First-principles data

crystal & space group & method & magnetic moment per atom [μ_B/atom] \\
\hline
BMo$_2$P & P6$_3$/mmc, hexagonal & r2SCAN & 0.00 \\
As$_3$Fe$_2$Ge$_3$ & C2, monoclinic & r2SCAN & 0.00 \\